Q: What does DFT (r2SCAN) give for alunite (KAl$_3$(SO$_4$)$_2$(OH)$_6$)?
A: The cohesive energy is 4.74 eV per atom.

Q: What does DFT (r2SCAN) give for rock-salt CaO?
A: The cohesive energy is 5.68 eV per atom.
In experiments on it, the cohesive energy is 258 kcal/mol (298 K).